First-principles data

single W adatom on the Cu(111) surface / r2SCAN+rVV10 / nearest-neighbor Cu distance at the lowest-energy site: 2.46 Å / height above the topmost atom of the clean surface at the most stable adsorption site: 1.95 Å / q_Bader at the most stable adsorption site: 0.27 e / absolute value of the Hirshfeld-projected spin moment on the adatom, most stable site: 3.77 μ_B